Simulation summary

Co(CO3)F (Pnma) by r2SCAN+U+rVV10 => crystallographic density D_x 3.78 g/cm^3, formation energy with respect to competing phases 60 meV/atom
Ag₂GaBO₄ (P2₁/c) by r²SCAN => crystallographic density D_x 6.63 g/cm^3, formation energy with respect to competing phases 68 meV/atom, cohesive energy E_c 4.75 eV/atom
vanadium germanide V₃Ge₂ (P4/mbm), NM calculation by r²SCAN => crystallographic density D_x 7.09 g/cm^3, cohesive energy E_c 4.62 eV/atom, DOS(E_F) 0.829 per eV per atom
yttrium gallium oxide Y₃GaO₆ (Ia3̄) by r²SCAN => crystallographic density D_x 5.27 g/cm^3, cohesive energy E_c 6.53 eV/atom
zinc indium nitride Zn₂InN (P3m1) by r²SCAN => crystallographic density D_x 6.15 g/cm^3, formation energy with respect to competing phases 245 meV/atom, cohesive energy E_c 2.34 eV/atom, DOS(E_F) 0.44 per eV per atom
iron oxide Fe₅O₈ (P2₁/c) by r2SCAN+U => crystallographic density D_x 5.15 g/cm^3, formation energy with respect to competing phases 72 meV/atom
ScS2 (P2) by r2SCAN+rVV10 => crystallographic density D_x 2.75 g/cm^3, formation energy with respect to competing phases 73 meV/atom, cohesive energy E_c 5.23 eV/atom
actinium nickel oxide AcNiO₃ (Pm3̄m) by r2SCAN+U => crystallographic density D_x 9.30 g/cm^3, formation energy with respect to competing phases -76 meV/atom, DOS(E_F) 0.12 per eV per atom
NiGa2ZrN4 (P3m1) by r²SCAN => crystallographic density D_x 6.47 g/cm^3, formation energy with respect to competing phases 71 meV/atom, cohesive energy E_c 5.18 eV/atom, DOS(E_F) 0.06 per eV per atom
La₂Zn₂BN₃ (Immm) by r²SCAN => crystallographic density D_x 5.90 g/cm^3, formation energy with respect to competing phases 75 meV/atom, cohesive energy E_c 5.04 eV/atom, DOS(E_F) 0.09 per eV per atom
erbium nickel scandium oxide ErNi₂ScO₅ (P1̄) by r2SCAN+U => crystallographic density D_x 7.15 g/cm^3, formation energy with respect to competing phases 39 meV/atom
vanadium chromium germanide VCrGe₂ (P4mm) by r²SCAN => crystallographic density D_x 7.04 g/cm^3, formation energy with respect to competing phases 180 meV/atom, cohesive energy E_c 3.97 eV/atom, DOS(E_F) 0.54 per eV per atom
barium molybdenum sulfide BaMoS₃ (Pnma) by r²SCAN => crystallographic density D_x 4.85 g/cm^3, cohesive energy E_c 4.68 eV/atom
CuFeS2 (I-42d) by r²SCAN => crystallographic density D_x 4.23 g/cm^3, cohesive energy E_c 4.16 eV/atom [observed: density = 4.088 g/cm³ (chalcopyrite, at STP)]
ordered Sn₀.₅Si₀.₅O₂ (I4₁/amd) by r2SCAN+rVV10 => crystallographic density D_x 5.55 g/cm^3, formation energy with respect to competing phases 129 meV/atom, cohesive energy E_c 5.65 eV/atom
Mn2Co4SiAs (P4/mmm) by r²SCAN => crystallographic density D_x 8.24 g/cm^3, formation energy with respect to competing phases 23 meV/atom, cohesive energy E_c 4.44 eV/atom, DOS(E_F) 0.22 per eV per atom